DFT results

Crystal  Case  Functional  Remark  Result
reaction NH3* + Cl* → NH2* + HCl* on Ni/Si-terminated NiSi(010) (axes b < a < c)  -  harmonic transition-state theory on optB88-vdW//rev-vdW-DF2  the same calculation in rev-vdW-DF2 missed its lab check on barriers  log10 of the backward rate constant in s⁻¹ (300 °C, per site at unit coverages) 12.8
surface reaction CH2N_ads → HCN_ads + H_ads on C54-type TiSi2(131) terminated by both Si and Ti atoms (axis convention a < b < c)  -  harmonic transition-state theory on RPBE//rev-vdW-DF2  the surface itself rearranges  log10 of the backward rate constant in s⁻¹ (300 °C, per site at unit coverages) 9.2
reaction C2* → 2 C* on Mo(110) precovered with 10.7 O per nm²  1.12 nm² cell  harmonic transition-state theory on rev-vdW-DF2  this method missed its lab check on clean surfaces' barriers; the layer has a lower arrangement that the search missed; the layer rearranges into a higher form than its reference, and a lower one may exist  log10 of the backward rate constant in s⁻¹ (300 °C, per site at unit coverages) -6.9
dissociation step SiH3SiH2(a) → SiH3(a) + SiH2(a) on the Si-terminated (10-11) slab of hexagonal MoSi2  -  harmonic transition-state theory on r2SCAN+rVV10//rev-vdW-DF2  the same calculation in rev-vdW-DF2 missed its lab check on barriers; further bonds break past the saddle  log10 of the backward rate constant in s⁻¹ (300 °C, per site at unit coverages) 4.3
the reaction N2* → 2 N* on Si-terminated CoSi2(111) precovered with 16.1 Si per nm²  1.12 nm² cell  harmonic transition-state theory on rev-vdW-DF2  this method missed its lab check on clean surfaces' barriers; the surface itself rearranges; the products may have a lower form, or attract  log10 of the backward rate constant in s⁻¹ (300 °C, per site at unit coverages) 2.3
reaction Ru(C2H5)Cp(CO)2* + O* → Ru(cyclo[CCHCHCHCH])(C2H5)(CO)2* + OH* on Ru(0001)  -  harmonic transition-state theory on RPBE//rev-vdW-DF2  a ligand is bound by another atom than usual  log10 of the backward rate constant in s⁻¹ (300 °C, per site at unit coverages) -3.4
dissociation step Mo(CO)4(ad) → Mo(CO)3(ad) + CO(ad) on β-Mo2N(001) with mixed Mo/N termination  -  harmonic transition-state theory on optB88-vdW//rev-vdW-DF2  the same calculation in rev-vdW-DF2 missed its lab check on barriers; the saddle has no imaginary mode on a rigid slab  log10 of the backward rate constant in s⁻¹ (300 °C, per site at unit coverages) 8.8
surface reaction *HF → *F + *H on the Rh(111) surface already carrying 13.9 fluorine atoms per nm²  1.01 nm² cell  harmonic transition-state theory on optB88-vdW//rev-vdW-DF2  the same calculation in rev-vdW-DF2 missed its lab check on clean surfaces' barriers; an adsorbed atom has sunk below the surface; the products may have a lower form, or attract  log10 of the backward rate constant in s⁻¹ (300 °C, per site at unit coverages) 13.1
the reaction Ta(CO)* → Ta* + CO* on N-terminated ε-TaN(10-11)  -  harmonic transition-state theory on optB88-vdW//rev-vdW-DF2  the same calculation in rev-vdW-DF2 missed its lab check on barriers; a lower minimum than the products' lies just after the saddle  log10 of the backward rate constant in s⁻¹ (300 °C, per site at unit coverages) 13.1
reaction Sc(Me-amd)* → Sc(CH3NC(CH3)NCH2)* + H* on Sc/Si-terminated ScSi(010) (axes c < a < b)  Me-amd: N,N'-dimethylacetamidinate  harmonic transition-state theory on rev-vdW-DF2  this method missed its lab check on barriers; the barrier may be too low, as DFT didn't follow the whole path  log10 of the backward rate constant in s⁻¹ (300 °C, per site at unit coverages) 5.0
SiHBr(ads) → SiH(ads) + Br(ads) on Si-terminated TaSi2(10-12)  -  harmonic transition-state theory on RPBE//rev-vdW-DF2  -  log10 of the backward rate constant in s⁻¹ (300 °C, per site at unit coverages) 4.6
Al(CH3)2Cl* ⟶ Al(CH3)2* + Cl* at the Al-terminated (110) facet of γ-phase TiAl  -  harmonic transition-state theory on r2SCAN+rVV10//rev-vdW-DF2  the same calculation in rev-vdW-DF2 missed its lab check on barriers; a lower minimum than the products' lies just after the saddle; the slab's lower magnetic state isn't used  log10 of the backward rate constant in s⁻¹ (300 °C, per site at unit coverages) 13.1
SiH3N(CH3)2_ad → SiH2N(CH3)2_ad + H_ad on IrSi (011) (Si-terminated, axes b < a < c)  -  harmonic transition-state theory on rev-vdW-DF2  this method missed its lab check on barriers; it probably has a faster way to split; the saddle is mainly another motion than the bond's breaking  log10 of the backward rate constant in s⁻¹ (300 °C, per site at unit coverages) -1.0; log10 of the reaction probability per collision from the gas (300 °C) 0.0
reaction H2O* + I* → HI* + OH* on Si-terminated NiSi2(111)  -  harmonic transition-state theory on rev-vdW-DF2  this method missed its lab check on barriers; no saddle was found on the path  log10 of the backward rate constant in s⁻¹ (300 °C, per site at unit coverages) 12.8
H* + WOCl4* → HCl* + WOCl3* on Si-terminated tetragonal WSi2(112)  -  harmonic transition-state theory on RPBE//rev-vdW-DF2  the surface itself rearranges; the saddle is only one stage's, and another may be higher; a lower path, on which other bonds change too, may exist; the barrier may be far too high, as the path may not begin at the reactant's lowest pose; DFT didn't follow the whole path  log10 of the backward rate constant in s⁻¹ (300 °C, per site at unit coverages) 1.6
reaction Ti(C6H6)* → Ti(cyclo[CCHCHCHCHCH])* + H* on Al-terminated Al3Ti(110)  -  harmonic transition-state theory on r2SCAN+rVV10//rev-vdW-DF2  the same calculation in rev-vdW-DF2 missed its lab check on barriers; may include the slab's own magnetism  log10 of the backward rate constant in s⁻¹ (300 °C, per site at unit coverages) 3.5
SiCl2F2(ads) → SiClF2(ads) + Cl(ads) on Si-terminated NbSi2(10-12)  -  harmonic transition-state theory on RPBE//rev-vdW-DF2  -  log10 of the backward rate constant in s⁻¹ (300 °C, per site at unit coverages) 2.4; log10 of the reaction probability per collision from the gas (300 °C) -11.7
AlHF* → AlF* + H* on Al/Ir-terminated IrAl(110)  -  harmonic transition-state theory on RPBE//rev-vdW-DF2  -  log10 of the backward rate constant in s⁻¹ (300 °C, per site at unit coverages) 11.0
reaction Al(N(CH3)2)(acac)* → Al(N(CH3)2)* + acac* on Al-terminated θ-CuAl2(001)  acac: acetylacetonate  harmonic transition-state theory on r2SCAN+rVV10//rev-vdW-DF2  the same calculation in rev-vdW-DF2 missed its lab check on barriers; the surface itself rearranges; DFT didn't follow the whole path  log10 of the backward rate constant in s⁻¹ (300 °C, per site at unit coverages) 6.1
reaction Al(C2H5)(EtCp)* → Al(EtCp)* + C2H5* on Al/Co-terminated CoAl(110)  -  harmonic transition-state theory on RPBE//rev-vdW-DF2  -  log10 of the backward rate constant in s⁻¹ (300 °C, per site at unit coverages) -5.0
reaction Al(C2H5)2(acac)* → Al(C2H5)(acac)* + C2H5* on Al/Rh-terminated RhAl(110)  acac: acetylacetonate  harmonic transition-state theory on RPBE//rev-vdW-DF2  DFT didn't follow the whole path  log10 of the backward rate constant in s⁻¹ (300 °C, per site at unit coverages) 2.4; log10 of the reaction probability per collision from the gas (300 °C) -21.4
decomposition of adsorbed SiH3N(C(CH3)(NCH3))(CH3) to adsorbed N,N'-dimethylacetamidinate and adsorbed SiH3 over Ir(111)  Me-amd: N,N'-dimethylacetamidinate  harmonic transition-state theory on r2SCAN+rVV10//rev-vdW-DF2  the same calculation in rev-vdW-DF2 missed its lab check on barriers; it probably has a faster way to split; only an estimate, as no saddle converged; a reactant or product has no intact minimum  log10 of the backward rate constant in s⁻¹ (300 °C, per site at unit coverages) -9.4
breakdown of Al(C2H5)3 already adsorbed on Al/Ni-terminated NiAl(110) into Al(C2H5)2* and C2H5*  -  harmonic transition-state theory on RPBE//rev-vdW-DF2  -  log10 of the backward rate constant in s⁻¹ (300 °C, per site at unit coverages) 6.8; log10 of the reaction probability per collision from the gas (300 °C) -9.3